Simulation summary

crystal & symmetry & system & method & remark & result & expt. \\
\hline
Ba₈Pt₅ & Amm2 & - & r²SCAN & - & N(E) within ~0.4 eV of E_F 0.603 states/eV per atom & - \\
Ag₂CaSr₂ & P4/mbm & Y_{Sr} center, substituted fraction x = 1/12 & HSE06 & - & N(E) within ~0.4 eV of E_F 0.609 states/eV per atom & - \\
BIr₂Zn₂ & P4/mbm & neutral V_{Ir} center, 40-atom supercell & optB88-vdW & - & N(E) within ~0.4 eV of E_F 0.308 states/eV per atom & - \\
Rh₃Sn₅Y₂ & Cmc2₁ & Cd_{Sn} center (site 2 of 5), 10% Cd substitution & HSE06 & - & N(E) within ~0.4 eV of E_F 0.391 states/eV per atom & - \\
Cl₆Li₂Te & P3̄1m & 2D sheet, 3 ML & rVV10 & - & cleaving energy 0.24 J m⁻² & - \\
NbRh3 & Pm-3m & (111) surface, 4.4 Å film & r²SCAN & - & surface energy 2.39 J m⁻² & - \\
Ag₂As₂Ga₄SSe₃ & C2 & - & PET-OMat-S (machine-learned potential) & - & polycrystalline shear wave velocity 2.125 km s⁻¹; Θ_D (elastic) 243.3 K & - \\
lithium hexafluoroplatinate(IV) (Li₂PtF₆) & P4₂/mnm & neutral V_{Pt} center, 36-atom supercell & r²SCAN & - & net spin magnetisation per cell 4 μB; largest atomic spin magnetic moment 0.498 μB & - \\
Pb₃Ru₂Sn & Fmm2 & - & PBEsol & - & V/N 20.8 Å³ per atom & - \\
AlS₃Y₄ & Cmmm & neutral V_{Al} center, 32-atom supercell & r²SCAN & - & N(E) within ~0.4 eV of E_F 0.391 states/eV per atom & - \\
Ag₈Pt & I4/mmm & - & EAM (force field) & - & B_0 104 GPa & - \\
CaF2-type platinum dialuminide & - & Ti_{Pt} center, substituted fraction x = 1/8 & PBEsol & - & ΔE_sub 4.68 eV & - \\
SrPdTe & P-6m2 & - & r2SCAN+SOC & doubtful: it includes the strain energy of another functional's geometry & E_f -1.29 eV atom⁻¹ & - \\
F₃KOTe & P2₁ & - & GW (G₀W₀@r2SCAN) & - & computed widest band gap in the vicinity of the Fermi level 7.363 eV; computed energy of the lowest unoccupied state relative to the highest occupied state 7.363 eV & - \\
Cu₂SiTe₃ & Fdd2 & (010) surface, film 6.2 angstroms in thickness & PET-OMat-S+D3(BJ) (machine-learned potential) & - & surface energy 0.51 J m⁻² & - \\
Ir₅Ta₄ & I4/mmm & Ag_{Ir} center (next to 6 Ir and 6 Ta), substituted fraction x = 1/15 & PBEsol & - & ΔE_sub 2.40 eV & - \\
CGa₂Mo₂ & P6₃/mmc & Li_{Ga} center, substituted fraction x = 1/16 & PBEsol & - & N(E) within ~0.4 eV of E_F 0.466 states/eV per atom & - \\
CsMnTe₂ & P1̄ & Pb_{Mn} center, substituted fraction x = 1/8 & HSE06 & - & computed widest band gap in the vicinity of the Fermi level 0.750 eV; computed energy of the lowest unoccupied state relative to the highest occupied state 0.000 eV; net spin magnetisation per cell 3.004 μB; largest atomic spin magnetic moment 4.281 μB & - \\
La2ScRh4Ge3 & C222 & Ga substituting for Ge (8-fold site), 1 in 9 & r²SCAN & - & ΔE_sub 0.27 eV & - \\
Mo₃TaTi₂ & P3m1 & (112̄0) surface, film 4.5 angstroms in thickness & HSE06 & doubtful: it includes the strain energy of another functional's geometry & surface energy 2.69 J m⁻² & - \\
Al₃Ga₃P₅Sb & P3m1 & Si_{Al} center (site 1 of 3), substituted fraction x = 1/9 & r²SCAN & - & ΔE_sub 2.14 eV & - \\
lead sulfide (PbS) & P6₃/mmc & (112̄0) surface, film 8.1 angstroms in thickness & WC & - & computed minimum direct energy gap 1.101 eV & bulk PbS (rocksalt, Fm-3m): smallest direct gap = 0.41 eV (300 K, direct) \\
Mg₂Rh₂Si & P4/mbm & - & r²SCAN & - & V/N 15.9 Å³ per atom & - \\
Ge₂Ir₂LaMg & P3̄m1 & (101̄0) surface, film 11.2 angstroms in thickness & HSE06 & doubtful: it includes the strain energy of another functional's geometry & surface energy 1.63 J m⁻² & - \\